First-principles data

BiSF, O-for-S substitution (O_S) in a sheet, 8.33% O doping / MS0 (remark: doubtful) / ionization potential: 7.20 eV